gaseous AlMe(acac), name: (acetylacetonato)(methyl)aluminium / ωB97X-D3(BJ) / Al-C distance (center to ligand): 1.966 Å / Al-O distance (center to ligand): 1.857 Å / C-Al-O angle: 108 degrees / O-Al-O angle: 94 degrees
intermediate complex in the ligand exchange Ni(CH2CHCH2)2 + AlH3 → NiH(CH2CHCH2) + AlH2(CH2CHCH2) in the gas phase, in the singlet state, with the new bonds and those yet to be cleaved / ωB97X-D3(BJ) / Al-C distance (bond that the reaction forms): 2.03 Å / Al-C Mayer bond order (bond that the reaction forms): 0.87
an intermediate of the gas-phase ligand exchange RuCp2 + AlCl3 → RuCpCl + AlCpCl2, singlet, with both the old and the new bonds / ωB97X-D3(BJ) / Al-C distance (bond that the reaction forms): 2.05 Å / Al-C Mayer bond order (bond that the reaction forms): 0.87
reactant complex of the gas-phase reaction Al(CH3CH(CH3)O)(CH3)2 + SiH(NH2)3 → AlH(CH3CH(CH3)O)(CH3) + Si(CH3)(NH2)3, singlet; second reactant: a molecular model of a hydride on nitride; surface modeled: silicon nitride / ωB97X-D3(BJ) / Al-C distance (bond that the reaction breaks): 1.97 Å / Al-C Mayer bond order (bond that the reaction breaks): 1.11 / Si-H distance (bond that the reaction breaks): 1.48 Å / Si-H Mayer bond order (bond that the reaction breaks): 0.97 / Al-H distance (bond that the reaction forms): 3.27 Å / Al-H Mayer bond order (bond that the reaction forms): 0.00
product complex of the vapor-phase ligand redistribution Ga(CH3)3 + AlCl3 → Ga(CH3)2Cl + Al(CH3)Cl2, S = 0 / ωB97X-D3(BJ) / Al-C distance (bond that the reaction forms): 1.93 Å / Al-C Mayer bond order (bond that the reaction forms): 1.14
protonolysis channel of the gas-phase Al(CH3)3 + (CH3)3CNH2 reaction leading to Al((CH3)3CNH)(CH3)2 + CH4 / ωB97X-D3(BJ) / Al-C distance (reacting bond in the first reactant): 1.96 Å / Al-C Mayer bond order (reacting bond in the first reactant): 1.05 / Hirshfeld charge on the Al in the first reactant: 0.59 e / H-N distance (reacting bond in the second reactant): 1.02 Å / H-N Mayer bond order (reacting bond in the second reactant): 0.99
product complex of the gas-phase ligand exchange Ru(CH3)Cp(CO)2 + AlH3 → RuHCp(CO)2 + AlH2(CH3), S = 0 / ωB97X-D3(BJ) / Al-C distance (bond that the reaction forms): 1.97 Å / Al-C Mayer bond order (bond that the reaction forms): 1.06
gaseous Al(C2H5)Cl2 / PBE0-D3(BJ) / Al-C distance (centre to ligand): 1.937 Å / Al-Cl distance (centre to ligand): 2.091 Å / intrinsic atomic orbital charge on the central Al: 1.06 e / Bader charge on the central Al: 2.33 e
the reactant complex of the gas-phase reaction Al(CH3)3 + SiF(OH)(OSiH3)2 → Al(OSiF(OSiH3)2)(CH3)2 + CH4, singlet; second reactant: a molecular model of a silanol beside a fluoride; surface modeled: silica / ωB97X-D3(BJ) / Al-C distance (bond that the reaction breaks): 1.97 Å / Al-C Mayer bond order (bond that the reaction breaks): 1.04 / H-O distance (bond that the reaction breaks): 0.97 Å / H-O Mayer bond order (bond that the reaction breaks): 0.89 / Al-O distance (bond that the reaction forms): 2.04 Å / Al-O Mayer bond order (bond that the reaction forms): 0.39
reactant complex of the gas-phase reaction Al(CH3CH(CH3)O)(CH3)2 + HOSiH2OSiH2OH → Al(OSiH2OSiH2OH)(CH3CH(CH3)O)(CH3) + CH4, singlet; second reactant: a molecular model of a pair of neighbouring silanols; surface modeled: silica / ωB97X-D3(BJ) / Al-C distance (bond that the reaction breaks): 1.96 Å / Al-C Mayer bond order (bond that the reaction breaks): 1.09 / H-O distance (bond that the reaction breaks): 0.98 Å / H-O Mayer bond order (bond that the reaction breaks): 0.89 / Al-O distance (bond that the reaction forms): 1.87 Å / Al-O Mayer bond order (bond that the reaction forms): 0.58
reactant complex of the gas-phase reaction Al(CH3)3 + cyclo[NHSiH2NHSiH2] → Al(cyclo[NSiH2NHSiH2])(CH3)2 + CH4, singlet; second reactant: a molecular model of a silazane ring of two Si; surface modeled: silicon nitride / ωB97X-D3(BJ) / Al-C distance (bond that the reaction breaks): 1.98 Å / Al-C Mayer bond order (bond that the reaction breaks): 1.05 / H-N distance (bond that the reaction breaks): 1.01 Å / H-N Mayer bond order (bond that the reaction breaks): 0.90 / Al-N distance (bond that the reaction forms): 2.06 Å / Al-N Mayer bond order (bond that the reaction forms): 0.45
transition state of the gas-phase ligand exchange Ni(CH2CHCH2)Cp + AlH3 → NiHCp + AlH2(CH2CHCH2), reaction path with spin multiplicity 3, step 1 of 2 / ωB97X-D3(BJ) / Al-C distance (bond that the reaction forms): 2.05 Å / Al-C Mayer bond order (bond that the reaction forms): 0.84
gaseous AlMe(OMe)⁺, singlet, cation of: methoxo(methyl)aluminium / ωB97X-D3(BJ) / Al-C distance (center to ligand): 1.905 Å / Al-O distance: 1.598 Å / C-Al-O angle: 180 degrees
gaseous Al(CH3)ClI / PBE0-D3(BJ) / Al-C distance (centre to ligand): 1.93 Å / Al-Cl distance (centre to ligand): 2.093 Å / Al-I distance (centre to ligand): 2.465 Å / intrinsic atomic orbital charge on the central Al: 0.91 e / Bader charge on the central Al: 2.28 e
gaseous Al(CH3CH(CH2)CH3)2Cl / PBE0-D3(BJ) / Al-C distance (centre to ligand): 1.952 Å / Al-Cl distance (centre to ligand): 2.122 Å / intrinsic atomic orbital charge on the central Al: 1.07 e / Bader charge on the central Al: 2.29 e